{"formula": "intermetallic Ni₂RhCu₅", "sg": "C2/m", "xc": "DFT (r2SCAN)", "plasma frequency [eV]": 3.13, "rms Fermi velocity [×10⁵ m/s]": 2.13, "resistivity times mean free path [×10⁻¹⁶ Ω m²]": 13.2, "lowest plasma frequency [eV]": 2.67, "highest plasma frequency [eV]": 3.53, "resistivity times mean free path along best axis [×10⁻¹⁶ Ω m²]": 10.1}
{"formula": "copper gold germanide CuAu₅Ge", "sg": "C2/c", "xc": "DFT (r2SCAN)", "plasma frequency [eV]": 4.70, "rms Fermi velocity [×10⁵ m/s]": 6.92, "resistivity times mean free path [×10⁻¹⁶ Ω m²]": 16.6, "lowest plasma frequency [eV]": 4.20, "highest plasma frequency [eV]": 5.02, "resistivity times mean free path along best axis [×10⁻¹⁶ Ω m²]": 15.4}
{"formula": "V4InGaN2", "sg": "P-6m2", "xc": "DFT (r2SCAN)", "plasma frequency [eV]": 2.92, "rms Fermi velocity [×10⁵ m/s]": 2.70, "resistivity times mean free path [×10⁻¹⁶ Ω m²]": 16.3, "lowest plasma frequency [eV]": 0.86, "highest plasma frequency [eV]": 3.53, "resistivity times mean free path along best axis [×10⁻¹⁶ Ω m²]": 11.2}
{"formula": "MgPd3", "sg": "Fm-3m", "xc": "DFT (r2SCAN)", "plasma frequency [eV]": 2.41, "rms Fermi velocity [×10⁵ m/s]": 3.81, "resistivity times mean free path [×10⁻¹⁶ Ω m²]": 38.1}
{"formula": "barium silver indium germanide BaAgIn₂Ge", "sg": "Imm2", "xc": "DFT (r2SCAN)", "plasma frequency [eV]": 3.75, "rms Fermi velocity [×10⁵ m/s]": 7.33, "resistivity times mean free path [×10⁻¹⁶ Ω m²]": 27.2, "lowest plasma frequency [eV]": 2.76, "highest plasma frequency [eV]": 4.56, "resistivity times mean free path along best axis [×10⁻¹⁶ Ω m²]": 18.5}
{"formula": "copper manganese selenide Cu₂MnSe₄", "sg": "Imma", "xc": "DFT (r2SCAN)", "plasma frequency [eV]": 2.55, "rms Fermi velocity [×10⁵ m/s]": 3.27, "resistivity times mean free path [×10⁻¹⁶ Ω m²]": 26.1, "lowest plasma frequency [eV]": 2.17, "highest plasma frequency [eV]": 2.84, "resistivity times mean free path along best axis [×10⁻¹⁶ Ω m²]": 21.6}
{"formula": "intermetallic La₆AgIn₂", "sg": "P6̄2m", "xc": "DFT (r2SCAN)", "plasma frequency [eV]": 2.09, "rms Fermi velocity [×10⁵ m/s]": 2.37, "resistivity times mean free path [×10⁻¹⁶ Ω m²]": 30.7, "lowest plasma frequency [eV]": 1.51, "highest plasma frequency [eV]": 2.92, "resistivity times mean free path along best axis [×10⁻¹⁶ Ω m²]": 17.4}
{"formula": "RhZn3", "sg": "Pm-3m", "xc": "DFT (r2SCAN)", "plasma frequency [eV]": 6.79, "rms Fermi velocity [×10⁵ m/s]": 7.11, "resistivity times mean free path [×10⁻¹⁶ Ω m²]": 7.84}
{"formula": "Ca6PdGe2", "sg": "P-62m", "xc": "DFT (r2SCAN)", "plasma frequency [eV]": 1.48, "rms Fermi velocity [×10⁵ m/s]": 1.58, "resistivity times mean free path [×10⁻¹⁶ Ω m²]": 39.7, "lowest plasma frequency [eV]": 1.18, "highest plasma frequency [eV]": 1.95, "resistivity times mean free path along best axis [×10⁻¹⁶ Ω m²]": 26.7}
{"formula": "HfZrRh", "sg": "I4mm", "xc": "DFT (r2SCAN)", "plasma frequency [eV]": 4.09, "rms Fermi velocity [×10⁵ m/s]": 4.18, "resistivity times mean free path [×10⁻¹⁶ Ω m²]": 13.2, "lowest plasma frequency [eV]": 3.62, "highest plasma frequency [eV]": 4.31, "resistivity times mean free path along best axis [×10⁻¹⁶ Ω m²]": 12.0}
{"formula": "intermetallic LaRh₂Ga", "sg": "Pmmn", "xc": "DFT (r2SCAN)", "plasma frequency [eV]": 3.97, "rms Fermi velocity [×10⁵ m/s]": 5.73, "resistivity times mean free path [×10⁻¹⁶ Ω m²]": 18.7, "lowest plasma frequency [eV]": 2.75, "highest plasma frequency [eV]": 4.54, "resistivity times mean free path along best axis [×10⁻¹⁶ Ω m²]": 14.5}
{"formula": "Pd7SnBi2P2", "sg": "I4/mmm", "xc": "DFT (r2SCAN)", "plasma frequency [eV]": 4.35, "rms Fermi velocity [×10⁵ m/s]": 6.55, "resistivity times mean free path [×10⁻¹⁶ Ω m²]": 18.4, "lowest plasma frequency [eV]": 1.93, "highest plasma frequency [eV]": 5.15, "resistivity times mean free path along best axis [×10⁻¹⁶ Ω m²]": 13.5}
{"formula": "intermetallic LaPdAl₃", "sg": "Pnma", "xc": "DFT (r2SCAN)", "plasma frequency [eV]": 3.41, "rms Fermi velocity [×10⁵ m/s]": 4.92, "resistivity times mean free path [×10⁻¹⁶ Ω m²]": 21.8, "lowest plasma frequency [eV]": 2.24, "highest plasma frequency [eV]": 4.82, "resistivity times mean free path along best axis [×10⁻¹⁶ Ω m²]": 10.8}
{"formula": "tantalum cobalt arsenide Ta₄CoAs", "sg": "I422", "xc": "DFT (r2SCAN)", "plasma frequency [eV]": 1.65, "rms Fermi velocity [×10⁵ m/s]": 2.48, "resistivity times mean free path [×10⁻¹⁶ Ω m²]": 50.3, "lowest plasma frequency [eV]": 1.50, "highest plasma frequency [eV]": 1.91, "resistivity times mean free path along best axis [×10⁻¹⁶ Ω m²]": 41.3}
{"formula": "intermetallic MgAg₉Zn₂", "sg": "P4/mmm", "xc": "DFT (r2SCAN)", "plasma frequency [eV]": 8.14, "rms Fermi velocity [×10⁵ m/s]": 12.6, "resistivity times mean free path [×10⁻¹⁶ Ω m²]": 9.69, "lowest plasma frequency [eV]": 8.07, "highest plasma frequency [eV]": 8.28, "resistivity times mean free path along best axis [×10⁻¹⁶ Ω m²]": 9.57}
{"formula": "intermetallic Dy₂Cu₂In", "sg": "P4/mbm", "xc": "DFT (r2SCAN)", "plasma frequency [eV]": 3.82, "rms Fermi velocity [×10⁵ m/s]": 3.88, "resistivity times mean free path [×10⁻¹⁶ Ω m²]": 14.2, "lowest plasma frequency [eV]": 3.16, "highest plasma frequency [eV]": 4.87, "resistivity times mean free path along best axis [×10⁻¹⁶ Ω m²]": 9.74}